Within r2SCAN, Bi incorporated on the Zn sublattice in zinc-blende ZnS [#216] (remark: this charge state isn't settled) is found to have a QTAIM charge of the Bi atom with the defect in the +2 charge state of 1.36 e.
Bi incorporated on the Ge sublattice in rutile GeO₂ [#136] was studied in r2SCAN, where its QTAIM charge of the Bi atom with the defect in the +1 charge state equals 2.79 e, its QTAIM charge of the Bi atom with the defect in the 0 charge state equals 2.40 e and its QTAIM charge of the Bi atom with the defect in the -1 charge state equals 2.09 e.
Bi incorporated on the Sb sublattice in AlSb was studied in r2SCAN+rVV10, where its QTAIM charge of the Bi atom with the defect in the 0 charge state equals -1.68 e.